DFT results

When Ca2Ag12Ga5 (R-3m) is calculated with r2SCAN, the unscreened plasma energy of free electrons is 4.08 eV, the least unscreened plasma energy over polarisations is 3.89 eV, the lowest plasmon is 9.08 eV, the plasmonic quality −ε1/ε2 at 633 nm is 1.4, the sunlight absorbed by an opaque piece is 24 % and the daylight through a 10 nm film is 31 %.
We ran r2SCAN on Y6RuS4 (Cmcm) and found that its unscreened plasma energy of free electrons is 2.16 eV, its least unscreened plasma energy over polarisations is 1.61 eV, its lowest plasmon is 13.18 eV, its plasmonic quality −ε1/ε2 at 633 nm is 0.15, its sunlight absorbed by an opaque piece is 47 % and its daylight through a 10 nm film is 46 %.
We ran r2SCAN on La2Ga3 (Cmce) and found that its unscreened plasma energy of free electrons is 3.31 eV, its least unscreened plasma energy over polarisations is 1.89 eV, its lowest plasmon is 12.66 eV, its sunlight absorbed by an opaque piece is 42 %, its daylight through a 10 nm film is 17 % and its width of hyperbolic range is 0.00 eV.
When La3Mg4Ga4 (Immm) is calculated with r2SCAN, the unscreened plasma energy of free electrons is 2.40 eV, the least unscreened plasma energy over polarisations is 1.58 eV, the lowest plasmon is 12.40 eV, the sunlight absorbed by an opaque piece is 42 %, the daylight through a 10 nm film is 15 % and the width of hyperbolic range is 0.00 eV.
When MgZrRuIr (F-43m) is calculated with r2SCAN, the unscreened plasma energy of free electrons is 5.61 eV, the lowest plasmon is 13.07 eV, the plasmonic quality −ε1/ε2 at 633 nm is 0.38, the sunlight absorbed by an opaque piece is 43 %, the daylight through a 10 nm film is 38 % and the mean interband ε2 from 800 to 2500 nm is 27.
We ran r2SCAN on Ba5YO6 (C2/m) and found that its unscreened plasma energy of free electrons is 2.55 eV, its least unscreened plasma energy over polarisations is 2.05 eV, its lowest plasmon is 1.54 eV, its width of clear window above plasmon is 2.73 eV, its sunlight absorbed by an opaque piece is 71 % and its daylight through a 10 nm film is 97 %.
We ran r2SCAN on Ni9AlGe2 (P4/mmm) and found that its unscreened plasma energy of free electrons is 2.10 eV, its least unscreened plasma energy over polarisations is 1.79 eV, its lowest plasmon is 18.93 eV, its plasmonic quality −ε1/ε2 at 633 nm is 0.49, its sunlight absorbed by an opaque piece is 33 % and its daylight through a 10 nm film is 18 %.
We ran r²SCAN+rVV10 on Y8SnAs3Te4 (R-3m) and found that its unscreened plasma energy of free electrons is 3.71 eV, its least unscreened plasma energy over polarisations is 3.18 eV, its lowest plasmon is 1.17 eV, its width of clear window above plasmon is 0.00 eV, its sunlight absorbed by an opaque piece is 63 % and its daylight through a 10 nm film is 53 %.
We ran r2SCAN on Zr3RhAl3Ge2 (P-62m) and found that its unscreened plasma energy of free electrons is 2.68 eV, its least unscreened plasma energy over polarisations is 1.87 eV, its lowest plasmon is 17.31 eV, its sunlight absorbed by an opaque piece is 47 %, its daylight through a 10 nm film is 23 % and its width of hyperbolic range is 0.00 eV.
We ran r2SCAN on LaMg2P2 (P-3m1) and found that its unscreened plasma energy of free electrons is 3.49 eV, its least unscreened plasma energy over polarisations is 0.75 eV, its lowest plasmon is 14.34 eV, its interband onset is 0.50 eV, its sunlight absorbed by an opaque piece is 64 % and its daylight through a 10 nm film is 68 %.
When CuIr2Te4 (Fd-3m) is calculated with r2SCAN, the unscreened plasma energy of free electrons is 2.29 eV, the lowest plasmon is 18.58 eV, the sunlight absorbed by an opaque piece is 59 %, the daylight through a 10 nm film is 30 % and the mean interband ε2 from 800 to 2500 nm is 13.
When La2YCu6 (P6/mmm) is calculated with r2SCAN, the unscreened plasma energy of free electrons is 4.88 eV, the least unscreened plasma energy over polarisations is 4.30 eV, the lowest plasmon is 11.94 eV, the plasmonic quality −ε1/ε2 at 633 nm is 1.8, the sunlight absorbed by an opaque piece is 31 % and the daylight through a 10 nm film is 51 %.
When CaNi4Sn (F-43m) is calculated with r2SCAN, the unscreened plasma energy of free electrons is 3.39 eV, the lowest plasmon is 10.80 eV, the plasmonic quality −ε1/ε2 at 633 nm is 0.29, the sunlight absorbed by an opaque piece is 39 %, the daylight through a 10 nm film is 34 % and the mean interband ε2 from 800 to 2500 nm is 50.
When Y2Pt3ZnGa4 (P-4m2) is calculated with r2SCAN, the unscreened plasma energy of free electrons is 5.05 eV, the least unscreened plasma energy over polarisations is 2.99 eV, the lowest plasmon is 14.24 eV, the plasmonic quality −ε1/ε2 at 633 nm is 0.72, the sunlight absorbed by an opaque piece is 35 % and the daylight through a 10 nm film is 38 %.
We ran r2SCAN on Bi2MgO5 (Cmcm) and found that its unscreened plasma energy of free electrons is 2.95 eV, its least unscreened plasma energy over polarisations is 0.77 eV, its lowest plasmon is 1.95 eV, its width of clear window above plasmon is 0.37 eV, its sunlight absorbed by an opaque piece is 68 % and its daylight through a 10 nm film is 89 %.
We ran r2SCAN on SrMgAg (Pnma) and found that its unscreened plasma energy of free electrons is 3.96 eV, its least unscreened plasma energy over polarisations is 3.38 eV, its lowest plasmon is 8.88 eV, its plasmonic quality −ε1/ε2 at 633 nm is 1.3, its sunlight absorbed by an opaque piece is 26 % and its daylight through a 10 nm film is 39 %.
We ran r2SCAN on ZrRh4Zn2Sn (P4/mmm) and found that its unscreened plasma energy of free electrons is 3.26 eV, its least unscreened plasma energy over polarisations is 3.08 eV, its lowest plasmon is 16.34 eV, its sunlight absorbed by an opaque piece is 47 %, its daylight through a 10 nm film is 17 % and its width of hyperbolic range is 0.00 eV.
We ran r2SCAN on Ti2Rh3Ir3 (Pmmm) and found that its unscreened plasma energy of free electrons is 5.87 eV, its least unscreened plasma energy over polarisations is 5.67 eV, its lowest plasmon is 12.01 eV, its sunlight absorbed by an opaque piece is 35 %, its daylight through a 10 nm film is 8 % and its width of hyperbolic range is 0.00 eV.
We ran r2SCAN on CeIr5 (P6/mmm) and found that its unscreened plasma energy of free electrons is 4.62 eV, its least unscreened plasma energy over polarisations is 4.13 eV, its lowest plasmon is 10.52 eV, its plasmonic quality −ε1/ε2 at 633 nm is 0.67, its sunlight absorbed by an opaque piece is 28 % and its daylight through a 10 nm film is 17 %.
We ran r2SCAN on Ba3In2Sn7 (R-3m) and found that its unscreened plasma energy of free electrons is 3.29 eV, its least unscreened plasma energy over polarisations is 3.22 eV, its lowest plasmon is 11.15 eV, its plasmonic quality −ε1/ε2 at 633 nm is 0.78, its sunlight absorbed by an opaque piece is 27 % and its daylight through a 10 nm film is 23 %.
We ran r2SCAN on Zr2SbAs (P63/mmc) and found that its unscreened plasma energy of free electrons is 2.50 eV, its least unscreened plasma energy over polarisations is 2.18 eV, its lowest plasmon is 17.82 eV, its sunlight absorbed by an opaque piece is 48 %, its daylight through a 10 nm film is 27 % and its width of hyperbolic range is 0.00 eV.
We ran r2SCAN on Ca3Pt4Ga4 (I-43m) and found that its unscreened plasma energy of free electrons is 2.77 eV, its lowest plasmon is 12.11 eV, its plasmonic quality −ε1/ε2 at 633 nm is 0.44, its sunlight absorbed by an opaque piece is 42 %, its daylight through a 10 nm film is 42 % and its mean interband ε2 from 800 to 2500 nm is 43.
When Sr2Ir4SbAs3 (P-4m2) is calculated with r2SCAN, the unscreened plasma energy of free electrons is 3.68 eV, the least unscreened plasma energy over polarisations is 2.35 eV, the lowest plasmon is 17.00 eV, the plasmonic quality −ε1/ε2 at 633 nm is 0.26, the sunlight absorbed by an opaque piece is 46 % and the daylight through a 10 nm film is 36 %.
When Ca2CuSi (Amm2) is calculated with r2SCAN, the unscreened plasma energy of free electrons is 3.23 eV, the least unscreened plasma energy over polarisations is 2.55 eV, the lowest plasmon is 12.10 eV, the sunlight absorbed by an opaque piece is 54 %, the daylight through a 10 nm film is 38 % and the width of hyperbolic range is 0.00 eV.